Calculated properties

With rev-vdW-DF2, we obtain for CH2NH adsorbed on the Pt(111) surface a shortest interfacial C–Pt bond, adsorbate C to surface Pt of 2.06 Å, a shortest interfacial N–Pt bond, adsorbate N to surface Pt of 2.08 Å, a C-H bond length of the adsorbed species of 1.10 Å, a C-N bond length of the adsorbed species of 1.45 Å and a N-H bond length of the adsorbed species of 1.03 Å.